DFT results

* ordered In0.8Al0.2Sb [#8]: DFT (LDA) volume per atom 32.8 Å³ per atom
* SnGe7C4 [Cm]: DFT-PBE volume per atom 16.4 Å³ per atom
* ordered W0.25Mo0.75S1.25Se0.75 [#8], ε_biax = +1.5% in the (100) plane: PBE+D3(BJ) volume per atom 18.7 Å³ per atom
* NiPb2Se2Te [#156]: DFT-PBEsol volume per atom 24.0 Å³ per atom
* Al6As5Sb [#156], ε_biax = +1% in the (0001) plane: DFT-PBE volume per atom 25.0 Å³ per atom
* MoTiS4 [#187], ε_biax = -1.5% in the (0001) plane: GFN1-xTB (tight binding) (remark: doubtful: it relaxed to a cell whose proportions differ from the given one's by over 8%) volume per atom 17.2 Å³ per atom
* MnAlBO4 [Ccc2]: PBE+U volume per atom 12.2 Å³ per atom
* AgSbSe2 (silver antimony selenide) [#166]: PET-OMat-S (machine-learned potential) volume per atom 24.2 Å³ per atom